| formula | symmetry | theory | result |
|---|---|---|---|
| In2S5 | C2/m, monoclinic | r2SCAN+D3(BJ) | density 3.922 g/cm³; mean distance to the nearest neighbour 2.437 Å; lattice constant a 12.13 Å; lattice constant b 3.704 Å; lattice constant c 8.821 Å; β of the conventional cell 123.6 ° |
| SrVSbO6 | Cm, monoclinic | r²SCAN | density 4.725 g/cm³; mean distance to the nearest neighbour 1.909 Å; lattice constant a 9.567 Å; lattice constant b 3.840 Å; lattice constant c 7.462 Å; β of the conventional cell 114.0 ° |
| Sc12Ga2AlZn | Imm2, orthorhombic | r²SCAN | density 3.764 g/cm³; mean distance to the nearest neighbour 3.033 Å; lattice constant a 6.267 Å; lattice constant b 9.995 Å; lattice constant c 10.86 Å; mean distance from Al to its 12 nearest neighbours 3.091 Å |
| Ni8CuAu | C2/m | r²SCAN | density 10.67 g/cm³; mean distance to the nearest neighbour 2.432 Å; lattice constant a 4.328 Å; lattice constant b 12.82 Å; lattice constant c 4.325 Å; β of the conventional cell 108.7 ° |
| Y3AgPd2Si2Ge | Amm2, orthorhombic | r²SCAN | density 6.831 g/cm³; mean distance to the nearest neighbour 2.711 Å; lattice constant a 4.161 Å; lattice constant b 11.90 Å; lattice constant c 7.031 Å; mean distance from Ag to its 12 nearest neighbours 3.036 Å |
| B4AlSbP2As2 | Imm2, orthorhombic | r²SCAN | density 4.466 g/cm³; mean distance to the nearest neighbour 2.066 Å; lattice constant a 3.298 Å; lattice constant b 18.62 Å; lattice constant c 4.888 Å; mean distance from P to its 2 nearest neighbours 1.965 Å |
| ordered Al2Te1.5S1.5 | Cm, monoclinic | HSE06 | density 3.474 g/cm³; mean distance to the nearest neighbour 2.379 Å; lattice constant a 12.46 Å; lattice constant b 7.292 Å; lattice constant c 7.241 Å; β of the conventional cell 121.5 ° |
| In4Al4Se3S5 | Pm | r2SCAN+rVV10 | density 3.990 g/cm³; mean distance to the nearest neighbour 2.412 Å; lattice constant a 7.986 Å; lattice constant b 3.763 Å; lattice constant c 13.36 Å; β of the conventional cell 90.02 ° |
| NbC2 | P63/mmc, hexagonal | r²SCAN | density 7.013 g/cm³; mean distance to the nearest neighbour 1.831 Å; lattice constant a 2.682 Å; lattice constant c 17.78 Å; mean distance from C to its 3 nearest neighbours 1.580 Å |
| Ca4Mg6ZnIn3 | P1, triclinic | r²SCAN | density 3.213 g/cm³; mean distance to the nearest neighbour 3.013 Å; lattice constant a 6.071 Å; lattice constant b 7.831 Å; lattice constant c 8.956 Å; mean distance from Zn to its 10 nearest neighbours 3.108 Å |
| LaRuIrAsP | C2221, orthorhombic | r²SCAN | density 9.540 g/cm³; mean distance to the nearest neighbour 2.523 Å; lattice constant a 5.712 Å; lattice constant b 11.50 Å; lattice constant c 5.704 Å; mean distance from As to its 4 nearest neighbours 2.455 Å |
| Pt6Zn2PbSb3 | Pm, monoclinic | r²SCAN | density 13.27 g/cm³; mean distance to the nearest neighbour 2.658 Å; lattice constant a 6.941 Å; lattice constant b 5.516 Å; lattice constant c 6.967 Å; β of the conventional cell 118.5 ° |